DFT results

orthorhombic HAlSe₂ [No. 62]; HSE06@PBE; computed band gap 3.02 eV
cubic MgSn [No. 225]; DFT-r2SCAN; volume 26.1 Å3/atom
Co2PCl [P-4m2]; PET-OMat-S (machine-learned potential); E_f -0.05 eV atom⁻¹
B2 AlCo [No. 221], +1.5% uniaxial strain along [111]; DFT-PBEsol; lowest zone-centre optic mode frequency (negative when imaginary) 318.9 cm⁻¹